Within TASK on r2SCAN geometries, Nb-doped MgZnO2 (Pmc2₁), 6.25% Nb_Zn, 1.3×10²¹ cm⁻³ (ordered alloy, periodic array of neutral dopants, at the undoped r2SCAN lattice, no spin-orbit coupling) (remark: not checked against measurements) is found to have a Nb character at the bottom of the conduction band of 2.2 % and a CBM exchange splitting ΔEex (minority − majority) of 0.100 eV.